Computed values

HSEsol predicts that ordered Mg0.2Hg0.8Te in I-4m2, no. 119 has an energy of formation of -0.41 eV/atom. r2SCAN+rVV10 gives TiK3Se3 in P21/c, no. 14 an energy of formation of -1.42 eV/atom.